DFT results

Task: estimate the PBE0@PBE result for a two-dimensional crystal of HfSSe (parallel-stacked bilayer, S on top of Hf).
Answer: calculated min. direct gap 3.190 eV

Q: What does SevenNet-l3i5 (machine-learned potential) give for IMgPZn (space group #6) (1/1 superlattice)?
A: The Hill-averaged shear modulus GH is 12.38 GPa and the Young's modulus (Voigt–Reuss–Hill average) is 32.52 GPa.

Q: What does HSE06@PBE give for a two-dimensional crystal of tungsten selenide (WSe2) (bilayer, parallel stacking, Se over Se) (remark: doubtful: the step to a band edge, which was taken from another method's bands, may not hold here)?
A: The calculated min. direct gap is 2.259 eV.

Task: estimate the DFT (PBE) result for scandium tantalum niobium oxide (Sc2TaNbO8) (space group #65) (2/2 superlattice).
Answer: density 5.612 g/cc, average nearest-neighbour interatomic distance 2.008 Å, lattice parameter along the a axis 6.704 Å, b 6.925 Å, c-axis lattice parameter 12.54 Å and average nearest-neighbor distance around Nb (CN = 6) 2.010 Å

Task: estimate the DFT (PBEsol) result for intermetallic SrPtAl (space group #187).
Answer: heat of formation -0.75 eV atom⁻¹

Q: What does DFT (PBE) give for GaBIn2P4 (space group P-4m2) (3 + 3 superlattice)?
A: The calculated band gap is 0.38 eV.

Task: estimate the DFT (PBEsol) result for intermetallic MgNb3 (space group #223).
Answer: atomic volume 17.8 Å³ per atom

Task: estimate the DFT (PBE) result for magnesium thallium indium hydride (Mg2TlInH6) (space group #123) (2/2 superlattice).
Answer: density 4.781 g/cc, average nearest-neighbour interatomic distance 2.171 Å, lattice parameter along the a axis 4.017 Å, c-axis lattice parameter 16.09 Å, average nearest-neighbor distance around Tl (CN = 12) 2.854 Å and average nearest-neighbor distance around In (CN = 12) 2.830 Å